GaFeN2 [P-4m2] was studied in AM05 (remark: doubtful: it includes the strain energy of another functional's geometry), where its formation energy referenced to the F-43m phases of GaN and FeN equals 342.4 meV/atom.
GaFe3N4 [P-43m] was studied in PBEsol+SOC (remark: doubtful: it includes the strain energy of another functional's geometry), where its formation energy referenced to the F-43m phases of GaN and FeN equals 210.3 meV/atom.
Ga3FeN4 [P-43m] was studied in AM05 (remark: not the ground state; doubtful: it includes the strain energy of another functional's geometry), where its formation energy referenced to the F-43m phases of GaN and FeN equals 207.0 meV/atom.